| Compound | Case | Method | QTAIM atomic charge of O in the ground state [e] | O Bader charge variation ΔQ with respect to the perfect lattice [e] |
|---|---|---|---|---|
| m-ZrO2 | (Sr(Zr) + C(O)) complex, charge -2, on the O site with 4 Zr at 2.15 to 2.27 Å, atom: O with 2 Zr at 1.96 to 2.07 Å and 1 Sr at 2.35 Å, 2.3 Å from the defect | r²SCAN | -1.28 | 0.02 |